[PBE+D3(BJ)] WAu2S4 (P-42m), +1.5% uniaxial strain along [110]: mean atomic volume = 24.1 Å^3/atom
[DFT (PBEsol)] B2 RuAl (Pm-3m), on the lattice of RuGa: D(E) averaged from about 0.2 eV below to about 0.2 eV above EF = 0.839 states/eV per atom, ⟨vF⟩ = 5.331 10⁵ m/s
[DFT (r2SCAN)] NbPbBa2O6 (P4/mmm): D(E) averaged from about 0.2 eV below to about 0.2 eV above EF = 0.053 states/eV per atom
[GLLB-SC] GaInN2 (Cm), -0.8% uniaxial strain along [100]: CBM effective mass = 0.09 m_e
[DFT (PBE)] Pb4Ni3Pt (R3m): mean atomic volume = 19.9 Å^3/atom
[PET-OMat-S+D3(BJ) (machine-learned potential)] Sb4SeTe5 (R-3m): B0 = 36 GPa
[DFT (PBEsol)] YNaF4 (R-3m): B0 = 55 GPa
[DFT (PBEsol)] Sn2MgCd3O8 (Pm): mean atomic volume = 12.3 Å^3/atom
[DFT (PBE)] Sn2HfGeSb4 (Cm): mean atomic volume = 36.8 Å^3/atom
[DFT (PBE)] Co3Sn2 (R-3m), +1.5% biaxial strain in the (0001) plane (remark: doubtful): mean atomic volume = 16.0 Å^3/atom
[GLLB-SC] HfSi5N8 (I-4): CBM effective mass = 0.43 m_e
[PBE+U] Pb6Rh6Eu (Cmcm): a-axis lattice constant = 9.156 angstrom, lattice constant b = 20.09 angstrom, lattice parameter c = 5.811 angstrom